free-standing Hf0.5Zr0.5O2 slab (parent phase: monoclinic P21/c, orientation: (-111), cation layers: 6), Hf and Zr in alternate planes, with 2 H2O taken up on each face, doped with 1 Ge for Hf per 44 Å² cell, dopants in the second cation layer at the face with the higher vacuum level before doping
functional: LDA on r2SCAN+rVV10 geometries
remark: not checked against measurements; sensitive to the arrangement of H
ΔE_vac(doped) − ΔE_vac(undoped), both taken as the originally higher-E_vac face minus the originally lower one: 0.01 eV